DFT results

| Compound | Space group | Functional | Result |
|---|---|---|---|
| U2TlSe6 | No. 71 | r2SCAN+rVV10 | density of states at the Fermi level 0.14 per eV per atom |
| Ba2Sr3Ag2 | C2/m | DFT (r2SCAN) | magnetization 0.018 T; DOS spin polarization at EF -20 % |